Calculated properties

We ran GGA-PBEsol on Re transport along the (10-11)/[1-210] symmetric tilt grain boundary in hexagonal close-packed Ru (remark: the same calculation in r2SCAN missed its lab check) and found that its excess energy of Re on a substitutional site over the most favorable Re configuration there is 0.00 eV and its relative stability of the Re_Ru–V_Ru pair (energy above the most stable Re state there) is 2.17 eV.